| Formula | System | Method | Remark | ΔE_rxn (species adsorbed separately) [eV] |
|---|---|---|---|---|
| elementary step N2H4* → NH2NH* + H* on Mo(110) precovered with 1.7 cyclopentadienyl groups per nm² | 1.75 nm² cell | r2SCAN+rVV10//rev-vdW-DF2 | not checked against measurements | -1.42 |